Rb2BiWO4(PO4) [Ibca] was studied in r2SCAN + SOC, where its valence spin splitting equals 0.00 meV, its valence spin splitting coefficient α equals 0.00 eV Å, its conduction spin splitting equals 0.00 meV and its conduction spin splitting coefficient α equals 0.00 eV Å.
Within r2SCAN+rVV10, Na2Ga2GeSe6 [Fdd2] is found to have a formation energy of -0.83 eV per atom.
Within DFT-r2SCAN, orthorhombic WMnRhIr [Pmmm] is found to have a magnetisation of 0.42 T and a spin polarisation at Fermi level of -2 %.
orthorhombic Sc$_{5}$MgIn$_{6}$ [Immm] was studied in DFT-r2SCAN, where its formation energy equals -0.49 eV per atom.
Within DFT-r2SCAN, hexagonal V$_{4}$InGaC$_{2}$ [P$\bar{6}$m2] is found to have an interband ε2 (3 eV) of 14 and an interband ε2 (5 eV) of 12.
Within DFT-HSE06, rhombohedral Cs$_{2}$UTa$_{3}$O$_{12}$ [R$\bar{3}$m] is found to have a calculated least direct gap of 0.29 eV.
Within DFT-r2SCAN, Ba3Ag [Immm] is found to have a resistivity times mean free path along worst axis of 63.7 ×10⁻¹⁶ Ω m² and a spin polarisation of current of 26 %.
tetragonal La$_{2}$RhSn$_{8}$ [P4/mmm] was studied in DFT-r2SCAN (remark: metallic, and in good metals electrons carry most of the heat), where its bulk over shear modulus equals 1.97, its longitudinal sound speed equals 3.84 km/s, its transverse sound speed equals 2.11 km/s, its mean sound speed equals 2.35 km/s, its Debye temperature equals 237 K and its minimum lattice thermal conductivity equals 0.51 W/(m K).
monoclinic Tl$_{3}$Cu$_{3}$V$_{2}$S$_{8}$ [C2] was studied in DFT-r2SCAN, where its electron density of states mass equals 7.6 m_e, its effective density of conduction states at 300 K equals 5.3e+20 per cm³, its distance to the next conduction band equals 0.01 eV, its hole mass equals 1.9 m_e, its hole density of states mass equals 3.5 m_e and its effective density of valence states at 300 K equals 1.7e+20 per cm³.
Within r2SCAN+rVV10, monoclinic cesium hexachloroantimonate (CsSbCl$_{6}$) [C2/c] is found to have a formation energy of -1.40 eV per atom.
tetragonal ScPt$_{6}$Zn [P4/mmm] was studied in DFT-r2SCAN, where its formation energy equals -0.76 eV per atom.
tetragonal Cs$_{3}$Sn$_{2}$I$_{2}$Cl$_{5}$ [I4/mmm] was studied in r2SCAN+rVV10, where its calculated band gap equals 1.43 eV.
tetragonal SrCuAgAs$_{2}$ [P4/nmm] was studied in DFT-r2SCAN, where its interband ε2 (3 eV) equals 12 and its interband ε2 (5 eV) equals 7.2.
monoclinic UPb<sub>3</sub>Na<sub>2</sub>Te<sub>6</sub> [C2/m, #12] was studied in r2SCAN+rVV10, where its field gradient Vzz (Na) equals -0.091 ×10²¹ V/m², its field gradient's asymmetry (Na) equals 0.54, its quadrupole coupling size (Na) equals 0.230 MHz and its highest NQR line (Na) equals 0.120 MHz.
Within DFT-r2SCAN, tetragonal Rb$_{2}$PuO$_{4}$ [I4/mmm] is found to have a formation energy of -2.46 eV per atom.
Ag2Ga3 [P-3m1] was studied in DFT-r2SCAN (remark: elastically unstable), where its elastic constant (C11) equals 78.9 GPa, its elastic constant (C12) equals 82.0 GPa, its elastic constant (C13) equals 57.7 GPa, its elastic constant (C33) equals 83.0 GPa, its elastic constant (C44) equals -2.3 GPa and its elastic constant (C14) equals -6.1 GPa.